First-principles data

| compound | case | functional | remark | result |
|---|---|---|---|---|
| interstitial H near the a-ZrO2/a-Al2O3 interface | d = 1.4 Å from interface 2 into a-Al2O3, bonding: 1 O (q = +1), 1 Zr (q = -1), EF = VBM of a-ZrO2, reference: molecular H2 | HSE06 hybrid DFT | one site in one model; the H stays a proton, with its electrons on the stack's own atoms; not checked against measurements | formation energy of the defect with charge q = 0 1.31 eV |
| F on O's site in amorphous Ga-Zn oxide (Ga:Zn = 1:1) | at an O site originally bonded to Ga at 1.84 Å, Ga at 1.89 Å, Zn at 1.91 Å, Fermi level at the conduction band minimum, against ½F2 and ½O2 | r2SCAN meta-GGA | a learned potential made the glass; not checked against measurements; one site in one model; includes a lasting rearrangement of the glass | formation energy at charge +1 -0.37 eV |
| near-interface Ga_Al in an a-Al2O3/a-InGaZnO4 stack | 1.3 Å into the amorphous Al2O3 from interface 2, at a site bonded to 4 O, Fermi level at the VBM of amorphous InGaZnO4, against α-Ga and fcc Al | HISS | one site in one model; a hybrid's energy for a metal is a doubtful reference; not checked against measurements | formation energy of the defect with charge q = 0 3.12 eV |
| near-interface N_O in an a-SiO2/a-InGaZnO4 stack | 0.8 Å into the amorphous InGaZnO4 from interface 1, at a site bonded to 1 Ga + 1 In + 1 Si, Fermi level at the VBM of amorphous InGaZnO4, against N2 molecules and O2 molecules | r2SCAN meta-GGA | one site in one model; includes a wider rearrangement of the stack; not checked against measurements | formation energy of the defect with charge q = +1 3.83 eV |
| atomic O adsorbed on Al/Ru-terminated RuAl(110) | - | rev-vdW-DF2 | this method missed its lab check | formation energy ΔEf with respect to gaseous H2O and H2 -0.77 eV |
| cyclo[CCH2CH2CHCHCH2CH2CH] adsorbed on Ir(100) | - | optB88-vdW//rev-vdW-DF2 | the same calculation in rev-vdW-DF2 missed its lab check; some starts fell apart, so it may be short-lived | formation energy ΔEf with respect to gaseous CH4 and H2 5.90 eV |
| AlF2 adsorbate on D0₂₃-type ZrAl3(110), Al termination | - | optB88-vdW//rev-vdW-DF2 | the same calculation in rev-vdW-DF2 missed its lab check | E_form (ref. Al(s), HF(g), H2(g)) -4.06 eV |
| SiH2CH3 adsorbed on Ru/Si-terminated CsCl-type RuSi(110) precovered with 6.2 CO per nm² | in-plane cell area 0.97 nm² | optB88-vdW//rev-vdW-DF2 | the same calculation in rev-vdW-DF2 missed its lab check on clean surfaces | formation energy referenced to gas-phase CH4, SiH4 and H2 -0.80 eV; adsorption energy penalty vs. the clean surface (positive = weaker binding) 0.24 eV |
| SiH2I on Si-terminated Mo3Si(110) with 3.7 preadsorbed N(CH3)2 per nm² | in-plane cell area 1.35 nm² | rev-vdW-DF2 | this method missed its lab check on clean surfaces; the search may have missed a lower arrangement of the layer | formation energy referenced to gas-phase SiH4, HI and H2 -1.81 eV |
| Hf on Si's site near the interface of monoclinic HfO2(001) on amorphous SiO2 | 2.6 Å into the amorphous SiO2 from interface 2, at a site bonded to 4 O, Fermi level at the VBM of monoclinic HfO2, against hcp Hf and Si | r2SCAN meta-GGA | one site in one model; includes a wider rearrangement of the stack; its depth differs with its charge; not checked against measurements | formation energy of the defect with charge q = +2 -2.08 eV |
| interstitial O near the a-HfO2/a-In2O3 interface | 2.3 Å from interface 2 inside amorphous In2O3, coordinated by 1 In + 1 O in the +2 charge state and by 3 In in the -2 state, Fermi level at the a-In2O3 valence-band maximum, isolated O2 molecule as reference | HISS | one site in one model; not checked against measurements | formation energy of the defect with charge q = 0 1.09 eV |
| H_i near the interface of nitrided SiO2 with polar-face 4H-SiC | 4.7 Å into the 4H-SiC from interface 2, the C face, (000-1), of 4H-SiC against nitrided SiO2, bonded to 1 C at charge +1, bonded to 4 Si at charge -1, Fermi level at the VBM of 4H-SiC, against H2 molecules | HISS | one site in one model; its depth differs with its charge; not checked against measurements | formation energy of the defect with charge q = -1 4.71 eV |